| compound | symmetry | method | result |
|---|---|---|---|
| NaInAs2O7 | C2/c | HSE | theoretical min. direct gap 4.63 eV; bandgap calculated with spin–orbit coupling (SOC) 4.63 eV |
| Sr4FeRh2O9 | P321 | HSE | theoretical min. direct gap 1.41 eV |